Calculated properties

We ran r2SCAN meta-GGA on Sr2Pb3 [P4/mbm] and found that its interband ε2 (0.5 eV) is 33, its interband ε2 (0.75 eV) is 17, its interband ε2 (1 eV) is 18, its interband ε2 (1.25 eV) is 26, its interband ε2 (1.5 eV) is 25 and its interband ε2 (2 eV) is 17.